Calculated properties

Calculations on In2BP3 (space group No. 119) (uniaxial [001] strain of +1.5%) with AM05 yield a computed bandgap energy of 0.35 eV. With PET-OMat-S (machine-learned potential), we obtain for In5P4As (space group R3m) a shear modulus (VRH average) of 29.81 GPa, a modulus of elasticity (Hill average) of 75.92 GPa, a C11 of 101.7 GPa, a C12 of 36.65 GPa, a C13 of 29.11 GPa and a C33 of 109.3 GPa.